DFT results

* orthorhombic TiTa<sub>2</sub>Mo (Immm): PET-MAD-S 1.6 (machine-learned potential) lowest optical-branch frequency at the BZ center (negative for an imaginary mode) 119.0 cm^-1
* tetragonal Ti<sub>2</sub>Ni<sub>2</sub>Al (P4/mbm), Ag<sub>Ni</sub> defect, 1 of 12 replaced: r²SCAN N(E) within ~0.4 eV of E<sub>F</sub> 0.640 states/eV per atom
* LuNbO4 (C2/m), (001) surface, 13.5 Å film: HSE E<sub>surf</sub> 1.1 J m-2
* cubic VIr<sub>3</sub> (Pm-3m), Co<sub>Ir</sub> defect, 1 of 24 replaced: r²SCAN substitution energy 0.7 eV
* HfNb2Se6, Ta substituting for Nb in a sheet, 1 in 6: vdW-DF3-opt2 (remark: doubtful: the cells may differ in a second way, such as a distortion that only some of them made, so their differences needn't come from the stated change) N(E) within ~0.4 eV of E<sub>F</sub> 0.362 states/eV per atom
* (0 1 0)-oriented monoclinic Au<sub>6</sub>Ag<sub>5</sub>Sn surface (C2/m), film 8.7 angstroms in thickness: SevenNet-l3i5 (machine-learned potential) E<sub>surf</sub> 0.8 J m-2
* orthorhombic TlCdZrF<sub>7</sub> (Cmcm), neutral Vac<sub>F</sub> defect (site 4 of 4), 40-site supercell: GGA-PBEsol net spin magnetisation per cell 1 Bohr magnetons
* monoclinic SrIr<sub>5</sub>Zn<sub>7</sub> (C2), neutral Vac<sub>Zn</sub> defect (next to 4 Ir, 1 Sr and 5 Zn), 26-site supercell: GGA-PBEsol N(E) within ~0.4 eV of E<sub>F</sub> 0.601 states/eV per atom
* (10-10)-oriented hexagonal TiPdSi surface (P-62m), film 14.7 angstroms in thickness: MS-B86bl N(E) within ~0.2 eV of E<sub>F</sub> 0.740 states/eV per atom
* rhombohedral MgCd<sub>2</sub>ZnTe<sub>4</sub> (R3m), P<sub>Te</sub> defect (next to 1 Cd and 3 Zn), 1 of 16 replaced: r²SCAN+rVV10 substitution energy 1.7 eV
* NbMo2Pt (Ama2), (110) surface, 4.1 Å film: HSE calculated electronic band gap 0.0 eV
* orthorhombic Hf<sub>2</sub>Zr<sub>4</sub>Si<sub>3</sub> (Amm2): GGA-PBEsol longitudinal wave velocity of the polycrystalline aggregate 5.598 km/s, aggregate shear-wave velocity V<sub>S</sub> 3.200 km/s, Debye temperature derived from elastic moduli 396.9 K
* monoclinic Ga<sub>2</sub>BP<sub>3</sub> (Cm): GGA-PBEsol lowest optical-branch frequency at the BZ center (negative for an imaginary mode) 97.37 cm^-1
* B2 RuAl, Ta<sub>Ru</sub> defect, 1 of 16 replaced: HISS N(E) within ~0.4 eV of E<sub>F</sub> 0.330 states/eV per atom
* WMo<sub>4</sub>S<sub>4</sub>Se<sub>6</sub>, As<sub>S</sub> defect (site 4 of 4) in a sheet, 12.5% As doping: HSE (remark: doubtful: the k-mesh, or the interpolation on it, may be too coarse) electron work function 5.9 eV
* rhombohedral Sc<sub>2</sub>Fe<sub>3</sub>Ir (R-3m), neutral Sc<sub>Ir</sub> defect, pure-element reservoirs, 24-atom supercell: OFR2 (remark: doubtful: it includes the strain energy of another functional's geometry) ΔE<sub>f</sub> 2.6 eV
* monoclinic Ta<sub>2</sub>Nb<sub>3</sub>Fe (Cm): HSE12s (remark: doubtful) cell volume per atom 18 Å³/atom
* orthorhombic Pt<sub>4</sub>Zn<sub>2</sub>CdAl (Amm2): GGA-PBEsol enthalpy of formation -0.6 eV/atom
* (11-20)-oriented rhombohedral Pd<sub>3</sub>Ni<sub>4</sub> surface (R3m), film 3.9 angstroms in thickness: r²SCAN calculated electronic band gap 0.0 eV
* KTbS2 (R-3m), (11-20) surface, 4.0 Å film: GGA-PBEsol maximum atom-resolved spin moment 5.858 Bohr magnetons
* (1 0 0)-oriented monoclinic CaSc<sub>2</sub>Zn<sub>9</sub> surface (C2/m), film 4.3 angstroms in thickness: GGA-PBEsol E<sub>surf</sub> 1.3 J m-2
* tetragonal YHfCu<sub>4</sub> (P4/mmm): GGA-PBEsol enthalpy of formation -0.1 eV/atom
* rhombohedral BeCd<sub>2</sub>ZnS<sub>4</sub> (R3m): HSE03 calculated electronic band gap 2.4 eV
* tetragonal CoPt<sub>6</sub>Sn (P4/mmm): PBEsol+DMFT maximum long-time d-shell magnetic moment in the paramagnetic phase 1.827 Bohr magnetons, largest instantaneous d-shell magnetic moment 1.986 Bohr magnetons